Computed values

| Crystal | Case | Method | Remark | ¹⁷O quadrupole coupling constant (C_Q) [MHz] |
|---|---|---|---|---|
| a-InGaZnO4 (cooling rate 3 K/ps) | O atom (bonded to 1 In, 1 Ga and 1 Zn at 1.83 to 2.10 Å), defect-free quenched configuration #8 | r²SCAN with semicore states | such values missed their lab check; a learned potential made the glass | 5.46 |